{"compound": "SnBi", "space_group": "Cmce", "system": "(001) surface, 13.0 Å film", "method": "DFT-r2SCAN", "remark": "doubtful: it includes the strain energy of another functional's geometry", "surface energy [J/m²]": 0.33}
{"compound": "altaite (PbTe)", "system": "(001) face, 16.1 Å thick film", "method": "DFT-PBE", "remark": "doubtful: it includes the strain energy of another functional's geometry", "surface energy [J/m²]": 0.16}
{"compound": "Pd", "system": "(110) face, 13.9 Å thick film", "method": "MEAM (force field)", "surface energy [J/m²]": 1.73, "observed": "Pd (fcc, Fm-3m): mean surface energy 2.1 J/m²"}
{"compound": "orthorhombic Ba2CuO3", "space_group": "Immm", "system": "(001) face, 13.0 Å thick film", "method": "PBE+D3(BJ)", "remark": "doubtful: it includes the strain energy of another functional's geometry", "surface energy [J/m²]": 0.62}
{"compound": "trigonal In2AlAsSb2", "space_group": "P3m1", "system": "(11-20) face, 6.7 Å thick film", "method": "DFT-PBE", "surface energy [J/m²]": 0.45}
{"compound": "Al2B3N5", "space_group": "C2", "system": "(100) surface, 6.3 Å film", "method": "DFT-PBEsol", "surface energy [J/m²]": 2.37}
{"compound": "beta-Si3N4", "space_group": "P63/m", "system": "(0001) surface, 7.3 Å film", "method": "PET-MAD-S 1.6 (machine-learned potential)", "surface energy [J/m²]": 3.00, "observed": "Si3N4 (phase not stated): mean surface energy 1.8 J/m² (clean powder)"}
{"compound": "cubic TiMoRe2", "space_group": "Fm-3m", "system": "(110) face, 8.8 Å thick film", "method": "DFT-PBE", "surface energy [J/m²]": 3.01}
{"compound": "trigonal HfMoC", "space_group": "P3m1", "system": "(11-20) face, 6.3 Å thick film", "method": "MACE-MPA-0 (machine-learned potential)", "surface energy [J/m²]": 2.48}
{"compound": "Ni2ZnCu", "space_group": "Fm-3m", "system": "(110) surface, 4.0 Å film", "method": "PET-OMat-S (machine-learned potential)", "surface energy [J/m²]": 1.61}
{"compound": "In3P2Sb", "space_group": "P3m1", "system": "(11-20) surface, 8.7 Å film", "method": "DFT (LDA)", "remark": "doubtful: it includes the strain energy of another functional's geometry", "surface energy [J/m²]": 0.58}
{"compound": "tetragonal CoCu2", "space_group": "I4/mmm", "system": "(100) face, 6.1 Å thick film", "method": "WC", "remark": "doubtful: it includes the strain energy of another functional's geometry", "surface energy [J/m²]": 2.15}
{"compound": "tetragonal ordered In0.75Ga0.25Bi", "space_group": "I-42m", "system": "(001) face, 4.9 Å thick film", "method": "optB88-vdW", "remark": "doubtful: it includes the strain energy of another functional's geometry", "surface energy [J/m²]": 0.30}
{"compound": "MoGeSi", "space_group": "I4mm", "system": "(110) surface, 7.0 Å film", "method": "DFT (LDA)", "remark": "doubtful: it includes the strain energy of another functional's geometry", "surface energy [J/m²]": 2.22}
{"compound": "TaCr2", "space_group": "P63/mmc", "system": "(10-10) surface, 8.4 Å film", "method": "DFT-PBEsol", "remark": "doubtful", "surface energy [J/m²]": 3.52}
{"compound": "monoclinic Ag2Al3", "space_group": "C2/m", "system": "(001) face, 15.0 Å thick film", "method": "DFT-r2SCAN", "remark": "doubtful: it includes the strain energy of another functional's geometry", "surface energy [J/m²]": 1.01}
{"compound": "α-CuInSe2", "system": "(110) face, 4.2 Å thick film", "method": "PBE+D3", "remark": "doubtful: it includes the strain energy of another functional's geometry", "surface energy [J/m²]": 0.57}
{"compound": "antifluorite Rb2S", "space_group": "Fm-3m", "system": "(111) face, 18.1 Å thick film", "method": "PW91", "remark": "doubtful: it includes the strain energy of another functional's geometry", "surface energy [J/m²]": 0.14}
{"compound": "rutile GeO2", "space_group": "P42/mnm", "system": "(001) surface, 5.8 Å film", "method": "DFT-r2SCAN", "remark": "doubtful: it includes the strain energy of another functional's geometry", "surface energy [J/m²]": 1.50}
{"compound": "hexagonal Na3P", "space_group": "P63/mmc", "system": "(0001) surface, 17.5 Å film", "method": "DFT (LDA)", "surface energy [J/m²]": 0.44}
{"compound": "B2 PdCu", "space_group": "Pm-3m", "system": "(110) surface, 6.4 Å film", "method": "DFT-PBE", "surface energy [J/m²]": 1.40}
{"compound": "alpha-TiO", "space_group": "C2/m", "system": "(100) face, 9.7 Å thick film", "method": "rev-vdW-DF2", "remark": "doubtful: it includes the strain energy of another functional's geometry", "surface energy [J/m²]": 2.57}
{"compound": "cubic In", "space_group": "Fm-3m", "system": "(110) face, 11.8 Å thick film", "method": "PET-OMAD-S (machine-learned potential)", "surface energy [J/m²]": 0.48, "observed": "In (I4/mmm): mean surface energy 0.6 J/m²"}
{"compound": "orthorhombic FeCoB2", "space_group": "Pmn2_1", "system": "(100) face, 4.5 Å thick film", "method": "DFT-PBE", "surface energy [J/m²]": 3.00}